Within r2SCAN+rVV10, for one domain at 0 K, CsIO₂F₂ [Pca2₁, no. 29] is found to have an absolute c-axis piezoelectric strain coefficient d_33 of 20.6 pC/N. Within r2SCAN, for one domain at 0 K, Li₃AsSe₄ [I4̄2m, no. 121] is found to have an absolute c-axis piezoelectric strain coefficient d_33 of 0.0 pC/N. LiCdPS₄ [I4̄, no. 82] was studied in r2SCAN, for one domain at 0 K, where its absolute c-axis piezoelectric strain coefficient d_33 equals 0.0 pC/N. Within r2SCAN+rVV10, for one domain at 0 K, ZnCl2 [R3] is found to have an absolute c-axis piezoelectric strain coefficient d_33 of 6.1 pC/N.